Task: estimate the PET-OMAD-S (machine-learned potential) result for Tl2PtBr4Cl2 (I4/mmm).
Answer: heat of formation -0.73 eV per atom

Q: What does PBEsol give for LaRh$_2$NiB (No. 123)?
A: The cell volume per atom is 14.5 A^3/atom.

Task: estimate the r²SCAN-L result for L12 Ag$_3$In (+3.38% shear strain between [001] and [110]) (remark: doubtful).
Answer: strain energy per atom 0.582 meV per atom

Task: estimate the r²SCAN result for HfZrRuZn (No. 139) (on the lattice of HfNbRuZn) (remark: without LO-TO splitting).
Answer: highest-frequency Γ mode without LO–TO splitting 254 cm^-1

Task: estimate the LDA result for Li2SiO3 (Cc) (remark: doubtful: it includes the strain energy of another functional's geometry).
Answer: heat of formation -2.74 eV per atom
In the lab, Li2SiO3 (Cmc21) shows a formation enthalpy of -1648.1 kJ/mol (298 K).

Q: What does revM06 give for In$_5$NP$_3$As (No. 160)?
A: The theoretical E$_g$ is 0.69 eV.

Q: What does MGGAC give for Li$_3$NbSe$_3$Te (No. 160) (remark: doubtful)?
A: The hole eff. mass (directional harmonic avg.) is 1.690 m₀.

Task: estimate the r²SCAN+SOC result for K2ThSnS4 (P2/m).
Answer: cell volume per atom 28.1 A^3/atom